{"compound": "AlGa2P2Sb", "system": "(11-20)-cut slab, ≈8-Å-thick layer, indices in the ordered crystal's lattice basis", "method": "HSE06@PBE", "CBM depth below vacuum [eV]": 3.88}
{"compound": "N5Sb3", "space_group": "#63", "system": "(001) facet, 10.4 Å thick film", "method": "GGA-PBEsol", "CBM depth below vacuum [eV]": 5.53}
{"compound": "AsLiMg", "space_group": "#216", "system": "(110) facet, 4.4 Å thick film", "method": "GGA-PBE", "CBM depth below vacuum [eV]": 2.90}
{"compound": "Ga2AlP3", "system": "(010) film, about 12 Å thick ({110} on the underlying cubic axes), with N for the outermost P", "method": "r²SCAN", "CBM depth below vacuum [eV]": 4.92}